Calculated properties

With LAK on r²SCAN geometries, we obtain for an O atom (bonded to 2 Ga and 1 Zn; 3.88 Å from the defect) at an O vacancy holding one H (charge -1; as H on metal; the missing O was bonded to 2 In and 1 Zn; nearest metals In at 2.0 Å, In at 2.1 Å, Zn at 2.4 Å, Ga at 2.8 Å and Ga at 2.9 Å) in amorphous form of InGaZnO4 (remark: such values missed their lab check; a learned potential made the glass; metals trap two of the electrons, and in HSE06 such forms are almost never as stable as charge +1) a ¹⁷O NMR quadrupolar coupling parameter C_Q of 3.85 MHz.